Simulation summary

At the LDA level, CrMgF5 in #15 (spiral order, spins rotating in 90° steps) shows a net magnetic moment μ of 0.00 μB/atom.
At the PBEsol level, FeCo5 in #65 shows a net magnetic moment μ of 1.76 μB/atom.
According to MVS, Fe3B (triiron boride) in #121 has a net magnetic moment μ of 1.78 μB/atom.
At the LDA level, Cu3Ni4Co in #10 shows a net magnetic moment μ of 0.37 μB/atom.
At the MS0 level, NbVF6 in Fm-3m (remark: not the ground state) shows a net magnetic moment μ of 0.25 μB/atom.
At the r²SCAN level, Sc2RuBi3O9 in #164 shows a net magnetic moment μ of 0.09 μB/atom.
According to optB88-vdW+U, HgFeCd2Te4 in #25 has a net magnetic moment μ of 0.00 μB/atom.
At the PBEsol level, SnCo2Hf in #131 (ferromagnetically ordered) (remark: doubtful) shows a net magnetic moment μ of 0.30 μB/atom. When SnCo2Hf (Fm-3m) is measured, the saturation moment per atom is 0.388 μB (at 4.2 or 5 K).
At the PBEsol level, Co2NiAg3 in P3m1 shows a net magnetic moment μ of 0.68 μB/atom.
At the WC level, GaFeRuCr in #216 shows a net magnetic moment μ of 0.26 μB/atom.
According to TM, RhLi5O4 in #12 has a net magnetic moment μ of 0.20 μB/atom.
At the r²SCAN level, Pt2UGe2 in #129 shows a net magnetic moment μ of 0.49 μB/atom.